At the r²SCAN level, an ultrathin sheet of MoW2S3Se3 (remark: doubtful: it includes the strain energy of another functional's geometry) shows an enthalpy of mixing from the two-dimensional end members WSSe and MoSSe of the same structure type of -1.895 meV atom⁻¹.